Calculated properties

Formula  Space group  Method  Remark  Energy of mixing from Mo2O3 and W2O3 in the R-3c structure [meV/atom]
ordered Mo1.5W0.5O3  R3  vdW-DF2  doubtful: it includes the strain energy of another functional's geometry  -8.443
ordered Mo0.5W1.5O3  R3  MS2  doubtful: it includes the strain energy of another functional's geometry  -7.348